crystal, symmetry, system, functional, remark, result
TaN (tantalum nitride), P-6m2, "O bound to the Ta vacancy, O coordination: 2 Ta + 4 N, incl. E_f of the Ta vacancy, μ_O from O2(g), μ_Ta from elemental Ta", r²SCAN, not checked against measurements, solution energy E_sol excluding zero-point energy 2.68 eV; dissolution energy including zero-point vibrational energy 2.75 eV
PtAl2 (platinum dialuminide), Fm-3m, "C bound to the Pt vacancy, C coordinated by 8 Al, vacancy formation energy included, referenced to diamond and elemental Pt", RPBE on rescaled r²SCAN geometries, not checked against measurements, solution energy E_sol excluding zero-point energy 3.72 eV
amorphous SiCN:H with a hydrogen content of 21 at.% (simulation cell Si46N32C26H28), -, "one HCl molecule, most stable location in one simulation box, center-to-nearest-atom distance in undisturbed glass: 2.45 Å, shortest contact: H···N 1.73 Å", PBE0-D3(BJ) on r²SCAN+rVV10 geometries, "not checked against measurements; the glass is a bond-switching model; bonds of the glass change; for the intact gas, which may also react with the glass; counted from a lower form of the glass", "binding energy of the dissolved species in the host (free gas as zero, negative if bound) -0.59 eV"
W, Pm-3n, "interstitial H, most stable site, H taken from H2 gas", RPBE on rescaled r²SCAN geometries, -, solution energy E_sol excluding zero-point energy 0.65 eV; solution energy including r2SCAN zero-point energy 0.75 eV
amorphous SiOCN with 11% H (modelled as Si40O40N18C10H14), -, "one H2 molecule, at one cell's lowest site, centred 2.45 Å from the nearest atom of the undisturbed glass, closest contact H to H 2.42 Å", PBE0-D3(BJ) on r²SCAN+rVV10 geometries, not checked against measurements; the glass is a bond-switching model, "binding energy of the dissolved species in the host (free gas as zero, negative if bound) -0.16 eV"
an extra Ru atom in fluorosilicate glass (SiOF) with 7% F, -, "charge -1, Fermi level at mid-gap, mean over cells' lowest sites", PBEsol on r²SCAN geometries, not checked against measurements; the glass is a bond-switching model, incorporation energy with respect to bulk Ru 6.80 eV; solution energy relative to a free Ru atom -0.97 eV
H-free a-SiO_xC_y with 9 at.% C (cell composition Si42C10O64), -, "one N2 molecule, most stable location in one simulation box, center-to-nearest-atom distance in undisturbed glass: 3.45 Å, shortest contact: N···O 3.27 Å", PBE0-D3(BJ) on r²SCAN+rVV10 geometries, "not checked against measurements; the glass is a bond-switching model; for the intact gas, which may also react with the glass", "binding energy of the dissolved species in the host (free gas as zero, negative if bound) -0.33 eV"
TiSi, Pnma, "N trapped at a vacancy of Si, N next to 5 Ti, including the vacancy's formation, N taken from N2 gas, removed Si referred to the pure element", PBEsol on rescaled r²SCAN geometries, not checked against measurements, solution energy E_sol excluding zero-point energy 0.71 eV; solution energy including r2SCAN zero-point energy 0.72 eV
"amorphous SiO2 with one OH group to six Si, containing one interstitial Mo atom", -, "charge state q = +3, electron chemical potential at midgap, average over the cells' most stable sites", r²SCAN+rVV10 on r²SCAN geometries, not checked against measurements; the glass is a bond-switching model; the glass settled further in some cells, incorporation energy with respect to bulk Mo 6.71 eV; solution energy relative to a free Mo atom 0.73 eV
porous low-k organosilicate glass (SiCOH) with two methyl groups per three Si atoms (simulated as Si27C18O45H54), -, "one Kr atom, most stable location in one simulation box, center-to-nearest-atom distance in undisturbed glass: 3.15 Å, shortest contact: Kr···H 3.21 Å", rev-vdW-DF2 on r²SCAN+rVV10 geometries, not checked against measurements; the glass is a bond-switching model, "binding energy of the dissolved species in the host (free gas as zero, negative if bound) -0.25 eV"
excess Mg atom dissolved in porous OSG (SiCOH) at two methyl groups per three Si, -, "charge state q = +2, electron chemical potential at midgap, average over the cells' most stable sites", PBEsol on r²SCAN geometries, not checked against measurements; the glass is a bond-switching model, incorporation energy with respect to bulk Mg 0.70 eV; solution energy relative to a free Mg atom -1.02 eV
Ni3Si (trinickel silicide), Pm-3m, "interstitial F atom (F_i), lowest-energy site, F coordinated by 1 Si and 3 Ni, F from HF with H2 as by-product", RPBE on rescaled r²SCAN geometries, not checked against measurements, solution energy E_sol excluding zero-point energy 4.60 eV; solution energy including r2SCAN zero-point energy 4.57 eV